First-principles data

According to harmonic transition-state theory on rev-vdW-DF2, the elementary step WOCl4* → WOCl3* + Cl* on Si-terminated WSi2(112) (tetragonal phase) at an initial Cl* coverage of 6.4 nm⁻² (1.24 nm² surface supercell) (remark: this method missed its lab check on clean surfaces' barriers; the layer has a lower arrangement that the search missed; the surface itself rearranges; may include a further rebuilding of the surface; any barrier to entering the layer is left out; only an estimate, as no saddle converged; may be too fast, as any rise to the separated fragments isn't counted) has a log10 of the reactive uptake coefficient at 300 °C, excluding site blocking by the layer of -6.2.
At the HISS level, interstitial H in amorphous In-Al oxide (In:Al = 2:1) (mean over sites) (remark: a learned potential made the glass; leaves out levels buried in the valence band, so may be too shallow) shows an occupied Kohn–Sham level of H with respect to the conduction-band bottom at charge -1 of -2.89 eV.
At the PBEsol on r²SCAN geometries level, iron replacing molybdenum (Fe_Mo) in Mo2N (space group I4_1/amd) (remark: not checked against measurements; the host's order may not be its lowest; the perfect host can distort, which makes this less sure; may not be converged with the cell's size) shows a solution energy of Fe relative to bulk Fe and bulk Mo of 0.49 eV.
At the DFT (r2SCAN) level, a nitrogen–nitrogen defect pair (N_i–N_i) in wurtzite GaN (charge 0, C1 symmetry, local vibrational mode: the 2nd highest of 7 found about its light atoms, mainly a stretch of N-N) shows a proportion of the vibrational mode's kinetic energy carried by the other atom of the defect's N pair of 0.55, a mode kinetic energy fraction on N at 1.36 Å from the defect's N of 0.42 and an angle between the c axis and the displacement of the other of the two N atoms in the defect of 81 °.
At the r²SCAN+rVV10 level, the reaction Hf* + 4 F* + 3 Sn(acac)2(g) → Hf vacancy + HfF(acac)3(g) + 3 SnF(acac)(g) at a top Hf atom (originally bonded to 6 F) on amorphous HfOF2 (1.39 nm² cell) (remark: this method missed its lab check on which materials etch; one site of one small amorphous model) shows an overall reaction energy per atom removed of 1.95 eV.
According to DD-r²SCAN, a vacancy–scandium defect pair (V_O–Sc_Hf) in HfZrO4 (space group Pc) (O site, 2 Hf + 1 Zr neighbours at a mean 2.11 Å, net moment 1 μB at charge +2 and 0 μB at charge +1) (remark: such values missed their lab check) has an energy of the effective phonon mode at charge +2, 1D configuration coordinate for the +2/+1 transition of 33 meV, a reorganization energy in charge state +1, from the optimized geometry of charge state +2 of 1.39 eV, a Huang–Rhys factor in charge state +1, starting from the geometry of charge state +2 of 34, an energy of the effective phonon mode at charge +1, 1D configuration coordinate for the +2/+1 transition of 36 meV and an emission bandwidth at 0 K for electron capture by a center of charge +2 of 0.58 eV.
According to DFT (r2SCAN), a Zn atom (bonded to 4 O; 3.10 Å from the defect) at an O vacancy holding one H (charge -1; as H on metal; the missing O was bonded to 2 In and 1 Zn; nearest metals In at 1.7 Å, Zn at 1.8 Å, In at 2.6 Å, Zn at 2.8 Å and In at 3.0 Å) in amorphous In-Zn-O with In:Zn = 1:5 (remark: such values missed their lab check; a learned potential made the glass; it may ionize in a larger cell; metals trap two of the electrons, and in HSE06 such forms are almost never as stable as charge +1) has a ⁶⁷Zn quadrupolar coupling constant C_Q of 34.5 MHz and an electric field gradient asymmetry parameter of 0.32.
According to DFT (r2SCAN), Co at the Σ9 (114)[1-10] symmetric tilt boundary in face-centred cubic Ir (on Ir sites, solute coverage 0.8 atoms/nm²) (remark: a lower structure may exist; the functionals differ on the solute's moment) has a moment on the Co solute atom of 1.85 μ_B.
At the HSE06//r²SCAN+rVV10 level, originally adsorbate-free Si(100) with buckled dimer rows in p(2×2) order, with 5.1 HBr nm⁻² added by adsorption (surface unit cell of 1.18 nm²) (remark: a rebuilt layer, which a real surface needn't reach; r2SCAN+rVV10 missed its lab check on level shifts) shows a vacuum level shift relative to the unmodified surface, referenced to the electrostatic potential deep in the slab of 0.33 eV.
According to DFT (r2SCAN), an O atom (bonded to 2 Ga and 1 Zn at 1.84 to 1.96 Å) in amorphous In-Ga-Zn-O (In:Ga:Zn = 1:1:4) (defect-free, melt-quenched sample 5) (remark: such values missed their lab check; a learned potential made the glass) has an electric quadrupole coupling constant C_Q of the O-17 nucleus of 4.64 MHz and an electric field gradient asymmetry parameter of 0.61.
At the hybrid DFT (HSE06) level, O on N's site with added H near the interface of Si3N4 on the polar faces of Al0.25Ga0.75N (depth 4.1 Å in Al0.25Ga0.75N from interface 1 between metal-polar (0001) Al0.25Ga0.75N and Si3N4) (remark: one site in one model; the passivant doesn't stay bonded at the defect; not checked against measurements) shows a binding energy of H relative to a free H atom (positive if bound), charge state 0 before and after binding of 2.30 eV and a H binding energy relative to the gas-phase atom (positive when bound, electron chemical potential at the Al0.25Ga0.75N CBM) of 2.15 eV.
According to DFT (PBEsol), monoclinic P21/c HfO2 with 12.5% cation-site Y doping and 3.12% of O sites vacant for charge compensation (+2% biaxial strain relative to the polar phase's (001) plane, lowest-energy orientation for this phase, one Hf28Y4O62 SQS cell) (remark: not checked against measurements) has a mean static k value at fixed strain of 18.0, an εr,⊥ (static, clamped), long axis and twofold axis in the film's plane of 20.1, a one third of the trace of the optical dielectric tensor of 4.80, a smallest eigenvalue of the static εr tensor at zero strain change of 15.7, an intermediate principal component of the static permittivity tensor (clamped) of 18.1 and a maximum principal value of the clamped static dielectric tensor (constant strain) of 20.1.
At the hybrid DFT (HSE06) level, Cl on O's site next to Ge on Al's site in alpha-Al2O3 (space group R-3c) (charge +1, spin 1/2, about C1 symmetry, nucleus: O with 3 Al at 1.86 to 1.98 Å and 1 Ge at 1.95 Å, 1.95 Å from the atom with the most spin) (remark: this charge is never the stable one; the sign means little, as η is near 1) shows an eQV_zz/h at the ¹⁷O nucleus of 2.61 MHz and an asymmetry parameter η of 0.92.
According to DD-RSH-CAM, interstitial Ag in Al4Sb3As (space group P-43m) (an ordered alloy) (remark: a lower state may be missing; this method missed its lab check) has an upper limit of the stable charge-state range of 1 e and a lowest stable charge state of 0.00 e.
At the rev-vdW-DF2 level, a single phosphorus adatom on a bare ZrN(100) surface (remark: not checked against measurements; the program warned about an electronic state) shows an atomic adsorption energy with respect to the isolated atom (negative means binding) of -4.474 eV.
At the HISS level, interstitial O near the SiO2/Si(111) interface (located 2.9 Å inside the amorphous SiO2 layer from interface 1, coordinated by 1 O + 1 Si at charge 0 and by 2 Si at charge -2) (remark: one site in one model; shallow levels aren't counted; includes a wider rearrangement of the stack) shows a preferred charge state for a Fermi level at the Si valence-band edge of 0.00 e and a stable charge state at the Si CBM of -2 e.